Computed values

HSE06 run on Ba₄SeTe₃ (space group Pmmm, orthorhombic) finished: calculated energy gap = 2.36 eV